Computed values

| compound | symmetry | system | functional | surface formation energy [J/m²] |
|---|---|---|---|---|
| HfZn2Al | P4/mmm | (001) surface | r²SCAN | 1.81 |
| Cr2SbO6 (110) | #136 | - | r²SCAN | 1.20 |
| EuB2O4 (europium(II) metaborate) | #15 | (100) face | r²SCAN | 0.39 |
| Ba2PdPb (001) | #11 | - | PBEsol | 0.35 |
| Mo3As (110) | #223 | - | r²SCAN | 1.76 |
| chalcopyrite copper indium sulfide (102) | - | - | r2SCAN+rVV10 | 0.71 |
| IrBe3 (11-20) | #194 | - | r²SCAN | 1.77 |
| NaNiPtSi3 (0001) | #164 | spin-unpolarized | r2SCAN+rVV10 | 0.23 |